Calculated properties

A substitutional sodium impurity at the magnesium site next to a substitutional sodium impurity at the magnesium site in rock salt magnesium oxide (charge 0, spin 1, about D2h symmetry, nucleus: Mg with 6 O at 2.07 to 2.20 Å, 4.5 Å from the atom with the most spin, mean of 4 alike) was studied in HSE06 (remark: HSE06, which gave the structure, may spread the hole too far; the isotropic part lacks core polarization), where its magnesium-25 hyperfine interaction along the principal axis of weakest coupling equals 0.36 MHz, its magnesium-25 hyperfine interaction along the principal axis of second-strongest coupling equals 0.67 MHz and its ²⁵Mg principal hyperfine coupling constant of largest magnitude equals 0.69 MHz.